Calculated properties

According to r²SCAN, RuYLa₂ [Cmcm] has a La 5d partial density of states at the Fermi level per eV per La atom of 0.70, a La 4f partial density of states at the Fermi level per eV per La atom of 0.079, an Y 4d partial density of states at the Fermi level per eV per Y atom of 0.60 and a Ru 4d partial density of states at the Fermi level per eV per Ru atom of 0.34.